Calculated properties

compound & symmetry & case & method & E_form [eV] \\
\hline
ordered Mg0.5Zn0.5S0.875Se0.125 & Pm & neutral sulfur monovacancy (site 2 of 7), pure-element reservoirs, 32-atom supercell & DFT (PBEsol) & 3.82 \\